crystal  case  theory  remark  result
Cu(100) (clean surface)  ordered monolayer of the carboxylic acid C12H25NO2 (R-COOH → RCOO* + ½ H2, R = 11-aminoundecyl), 3.94 molecules per nm², 1 per cell  r²SCAN+rVV10 on rev-vdW-DF2 geometries  this kind of calculation missed its lab check; such changes were mostly too negative  ΔWF upon coating -0.60 eV
bare Al(111)  ordered monolayer of the thiol C6H6S (R-SH → RS* + ½ H2, R = phenyl), 4.15 molecules per nm², 2 per cell  r²SCAN+rVV10 on rev-vdW-DF2 geometries  this kind of calculation missed its lab check; such changes were mostly too negative; a thicker slab binds a little more weakly  ΔWF upon coating -0.75 eV
bare Re(0001)  ordered monolayer of the amine C10H6F17N (R-NH2 → RNH2*, R = 1H,1H,2H,2H-perfluorodecyl), 3.81 molecules per nm², 1 per cell  r²SCAN+rVV10 on rev-vdW-DF2 geometries  this kind of calculation missed its lab check; such changes were mostly too negative  ΔWF upon coating -1.56 eV
clean NiAl(110) surface  ordered monolayer of the phosphonic acid C12H27O3P (R-PO(OH)2 → RPO3H* + ½ H2, R = dodecyl), 4.33 molecules per nm², 1 per cell  r²SCAN+rVV10 on rev-vdW-DF2 geometries  this kind of calculation missed its lab check; such changes were mostly too negative  ΔWF upon coating -2.03 eV
bare β-Ga₂O₃(010)  ordered monolayer of the phosphonic acid C18H39O3P (R-PO(OH)2 → RPO3H* + H*, R = octadecyl, H* on a surface anion), 1.46 molecules per nm², 1 per cell  r²SCAN+rVV10 on rev-vdW-DF2 geometries  this kind of calculation missed its lab check; such changes were mostly too negative; protons moved, so the layer isn't quite the equation's product  Φ_coated − Φ_uncoated (step in E_vac at zero band bending) -0.34 eV
Ta(110) (clean surface)  ordered monolayer of the phosphonic acid C6H6F9O3P (R-PO(OH)2 → RPO3H* + ½ H2, R = 1H,1H,2H,2H-perfluorohexyl), 3.72 molecules per nm², 2 per cell  rev-vdW-DF2  this kind of calculation missed its lab check; such changes were mostly too negative  ΔWF upon coating -0.38 eV
Ag(111) (clean surface)  ordered monolayer of the phosphonic acid C11H25O3P (R-PO(OH)2 → RPO3H* + ½ H2, R = undecyl), 3.97 molecules per nm², 2 per cell  r²SCAN+rVV10 on rev-vdW-DF2 geometries  this kind of calculation missed its lab check; such changes were mostly too negative  ΔWF upon coating -0.45 eV
Pt(111) (clean surface)  ordered monolayer of the phosphonic acid C2H7O3P (R-PO(OH)2 → RPO3H* + ½ H2, R = ethyl), 4.28 molecules per nm², 2 per cell  optB88-vdW on rev-vdW-DF2 geometries  this kind of calculation missed its lab check; such changes were mostly too negative; noisy by about 0.05 eV  ΔWF upon coating -2.03 eV
clean AlN(101̄0) surface  ordered monolayer of the phosphonic acid C2H7O3P (R-PO(OH)2 → RPO3H* + H*, R = ethyl, H* on a surface anion), 3.24 molecules per nm², 1 per cell  optB88-vdW on rev-vdW-DF2 geometries  this kind of calculation missed its lab check; such changes were mostly too negative; protons moved, so the layer isn't quite the equation's product  Φ_coated − Φ_uncoated (step in E_vac at zero band bending) 0.70 eV
4H-SiC(0001):OH, with a 1:1 ratio of OH to top-layer Si atoms  ordered monolayer of the silanetriol C2H8O3Si (O-H* + R-Si(OH)3 → O-Si(OH)2R* + H2O, R = ethyl), 3.49 molecules per nm², 2 per cell  BEEF-vdW on rev-vdW-DF2 geometries  this kind of calculation missed its lab check; on the hexagonally stacked one of this polytype's two terraces; such changes were mostly too negative; the silanes aren't cross-linked; the uncoated slab has two close forms, which differ in work function  Φ_coated − Φ_uncoated (step in E_vac at zero band bending) 0.53 eV
bare rutile SnO2(110)  ordered monolayer of the phosphonic acid C2H7O3P (R-PO(OH)2 → RPO3H* + H*, R = ethyl, H* on a surface anion), 3.11 molecules per nm², 2 per cell  rev-vdW-DF2  this kind of calculation missed its lab check; sensitive to the slab's thickness; such changes were mostly too negative; a proton has passed between the heads, so the equation gives their average form  Φ_coated − Φ_uncoated (step in E_vac at zero band bending) -1.56 eV
Ru(0001) (clean surface)  ordered monolayer of the phosphonic acid C7H9O3P (R-PO(OH)2 → RPO3H* + ½ H2, R = benzyl), 3.17 molecules per nm², 1 per cell  BEEF-vdW on rev-vdW-DF2 geometries  this kind of calculation missed its lab check; such changes were mostly too negative  ΔWF upon coating -1.79 eV
bare β-Mo₂N(001)  ordered monolayer of the phosphonic acid C6H7O3P (R-PO(OH)2 → RPO3H* + ½ H2, R = phenyl), 3.69 molecules per nm², 2 per cell  optB88-vdW on rev-vdW-DF2 geometries  this kind of calculation missed its lab check; r2SCAN+rVV10's magnetism here may be an artefact; such changes were mostly too negative; noisy by about 0.05 eV; protons moved, so the layer isn't quite the equation's product  ΔWF upon coating -1.30 eV
bare CoSi2(111), ending in a Si-Co-Si trilayer  ordered monolayer of the carboxylic acid C5H10O2 (R-COOH → RCOO* + ½ H2, R = butyl), 5.47 molecules per nm², 2 per cell  optB88-vdW on rev-vdW-DF2 geometries  this kind of calculation missed its lab check; such changes were mostly too negative; noisy by about 0.05 eV; includes a rearrangement of the surface  ΔWF upon coating -2.98 eV
bare tetragonal SrTiO3(001), TiO2-ended  ordered monolayer of the alcohol C4H10O (R-OH → RO* + H*, R = butyl, H* on a surface anion), 4.95 molecules per nm², 3 per cell  optB88-vdW on rev-vdW-DF2 geometries  this kind of calculation missed its lab check; such changes were mostly too negative; protons moved, so the layer isn't quite the equation's product  Φ_coated − Φ_uncoated (step in E_vac at zero band bending) -1.26 eV
bare Co(0001)  ordered monolayer of the sulfonic acid C6H6O3S (R-SO3H → RSO3* + ½ H2, R = phenyl), 3.17 molecules per nm², 1 per cell  rev-vdW-DF2  this kind of calculation missed its lab check; such changes were mostly too negative  ΔWF upon coating -0.60 eV
Ir(111) (clean surface)  ordered monolayer of the thiol C6H6S (R-SH → RS* + ½ H2, R = phenyl), 4.49 molecules per nm², 2 per cell  BEEF-vdW on rev-vdW-DF2 geometries  this kind of calculation missed its lab check; such changes were mostly too negative  ΔWF upon coating -1.90 eV
clean Ta-terminated θ-TaN(0001)  ordered monolayer of the thiol C8H18S (R-SH → RS* + ½ H2, R = octyl), 4.48 molecules per nm², 1 per cell  rev-vdW-DF2  this kind of calculation missed its lab check; such changes were mostly too negative  ΔWF upon coating -1.98 eV
Pd(111) (clean surface)  ordered monolayer of the amine C4H11N (R-NH2 → RNH2*, R = butyl), 3.81 molecules per nm², 1 per cell  r²SCAN+rVV10 on rev-vdW-DF2 geometries  this kind of calculation missed its lab check; r2SCAN+rVV10's magnetism here may be an artefact; such changes were mostly too negative  ΔWF upon coating -2.74 eV
Ni(111) (clean surface)  ordered monolayer of the sulfonic acid C6H6O3S (R-SO3H → RSO3* + ½ H2, R = phenyl), 3.85 molecules per nm², 2 per cell  rev-vdW-DF2  this kind of calculation missed its lab check; such changes were mostly too negative  ΔWF upon coating -1.78 eV
Mo(110) (clean surface)  ordered monolayer of the phosphonic acid C11H26NO3P (R-PO(OH)2 → RPO3H* + ½ H2, R = 11-aminoundecyl), 4.77 molecules per nm², 1 per cell  rev-vdW-DF2  this kind of calculation missed its lab check; such changes were mostly too negative; its size may be too small, as electrons can leak through the layer  ΔWF upon coating -3.28 eV
bare Rh(111)  ordered monolayer of the thiol C11H24S (R-SH → RS* + ½ H2, R = undecyl), 4.6 molecules per nm², 2 per cell  optB88-vdW on rev-vdW-DF2 geometries  this kind of calculation missed its lab check; such changes were mostly too negative; noisy by about 0.05 eV  ΔWF upon coating -1.69 eV
unpassivated (110) face of rutile-structured TiO₂  ordered monolayer of the sulfonic acid C6H6O3S (R-SO3H → RSO3* + H*, R = phenyl, H* on a surface anion), 5.23 molecules per nm², 2 per cell  BEEF-vdW on rev-vdW-DF2 geometries  this kind of calculation missed its lab check; sensitive to the slab's thickness; such changes were mostly too negative; not every molecule is bonded to the surface; protons moved, so the layer isn't quite the equation's product  Φ_coated − Φ_uncoated (step in E_vac at zero band bending) -0.40 eV
clean GaN(101̄0) surface  ordered monolayer of the alcohol C18H38O (R-OH → RO* + H*, R = octadecyl, H* on a surface anion), 3.04 molecules per nm², 1 per cell  optB88-vdW on rev-vdW-DF2 geometries  this kind of calculation missed its lab check; such changes were mostly too negative  Φ_coated − Φ_uncoated (step in E_vac at zero band bending) -0.17 eV
hexagonal La₂O₃, clean (0001) surface  ordered monolayer of the thiol C8H18S (R-SH → RS* + H*, R = octyl, H* on a surface anion), 2.99 molecules per nm², 2 per cell  optB88-vdW on rev-vdW-DF2 geometries  this kind of calculation missed its lab check; such changes were mostly too negative; includes a rearrangement of the surface  Φ_coated − Φ_uncoated (step in E_vac at zero band bending) -0.39 eV
bare Nb(110)  ordered monolayer of the amine C12H27N (R-NH2 → RNH2*, R = dodecyl), 5.21 molecules per nm², 2 per cell  optB88-vdW on rev-vdW-DF2 geometries  this kind of calculation missed its lab check; such changes were mostly too negative; noisy by about 0.05 eV  ΔWF upon coating -2.79 eV
α-quartz SiO2(10-10) with 7.6 vicinal silanols per nm²  ordered monolayer of the aminosilane C22H49NSi (O-H* + R-SiMe2(NMe2) → O-SiMe2R* + HNMe2, R = octadecyl), 2.55 molecules per nm², 2 per cell  BEEF-vdW on rev-vdW-DF2 geometries  this kind of calculation missed its lab check; such changes were mostly too negative  Φ_coated − Φ_uncoated (step in E_vac at zero band bending) -1.18 eV
bare WC(0001), ending in W  ordered monolayer of the carboxylic acid C5H10O2 (R-COOH → RCOO* + ½ H2, R = butyl), 5.47 molecules per nm², 2 per cell  BEEF-vdW on rev-vdW-DF2 geometries  this kind of calculation missed its lab check; such changes were mostly too negative; a carboxylate has bent over, and binds through its carbon too  ΔWF upon coating -1.15 eV
bare W(110)  ordered monolayer of the thiol C8H18S (R-SH → RS* + ½ H2, R = octyl), 3.54 molecules per nm², 1 per cell  rev-vdW-DF2  this kind of calculation missed its lab check; such changes were mostly too negative  ΔWF upon coating -1.81 eV
clean MgO(100) surface  ordered monolayer of the amine C18H39N (R-NH2 → RNH2*, R = octadecyl), 3.79 molecules per nm², 1 per cell  BEEF-vdW on rev-vdW-DF2 geometries  this kind of calculation missed its lab check; such changes were mostly too negative  Φ_coated − Φ_uncoated (step in E_vac at zero band bending) -1.29 eV
pristine m-HfO₂(001)  ordered monolayer of the carboxylic acid C13H10O2 (R-COOH → RCOO* + H*, R = biphenyl-4-yl, H* on a surface anion), 2.53 molecules per nm², 2 per cell  optB88-vdW on rev-vdW-DF2 geometries  this kind of calculation missed its lab check; such changes were mostly too negative; the surface may rebuild to a lower form; includes a rearrangement of the surface  Φ_coated − Φ_uncoated (step in E_vac at zero band bending) -1.88 eV
Ti(0001) (clean surface)  ordered monolayer of the phosphonic acid C8H19O3P (R-PO(OH)2 → RPO3H* + ½ H2, R = octyl), 4.49 molecules per nm², 1 per cell  r²SCAN+rVV10 on rev-vdW-DF2 geometries  this kind of calculation missed its lab check; r2SCAN+rVV10's magnetism here may be an artefact; such changes were mostly too negative; without spin, though the layer may be magnetic  ΔWF upon coating -2.40 eV